Computed values

Formula, Case, Theory, Remark, Result
bare Co(0001) surface, "Co atom (in C11H10Co2O5; bonded to 4 C, and to 4 Co of the surface) of the adsorbed product of the step CCTBA → CO* + C11H10Co2O5* (CCTBA dissociates at its Co-C bond), surface coverage 1.19 nm⁻²", RPBE ΔSCF on r2SCAN+rVV10 geometries, not checked against measurements; the product may have lower forms; about the mean of a spin-split line; less sure for a transition metal in a compound, "core-level Co 2p3/2 binding-energy shift (relative to Co bonded to 5 C and Co in gaseous CCTBA, after adding the adsorbate-free surface's work function) -2.96 eV"
SiO2/Si0.75Ge0.25(110) interface with the Si0.75Ge0.25 strained to Si, "Si dangling bond (backed by three Si, a centre of the Pb family) near the interface, 0.7 Å into the Si0.75Ge0.25 from interface 2, total charge 0, reaction: Si-H + H2O → Si-OH + H2", RPBE, one path at one site in one model; the bonds that change differ from those named; the products have a lower arrangement; not checked against measurements, reverse barrier 0.90 eV
N vacancy in the near-interface region of Si3N4 on polar-face GaN, "in GaN, 0.8 Å from interface 2 (GaN (000-1), N face, against Si3N4), 3 Ga + 1 Si neighbours", DFT-r2SCAN, one site in one model; not converged with the cell's size; the same calculation in HSE06 missed its lab check, transition level above valence band of GaN (+1/-1) 1.74 eV
ferroelectric lithium niobate, "interstitial F atom, chemical potentials referenced to the elemental phases", r2SCAN with HSE06 band edges, a lower state may be missing; not checked against measurements, formation energy with Fermi level in mid gap -0.35 eV; most stable charge with Fermi level in mid gap -1 e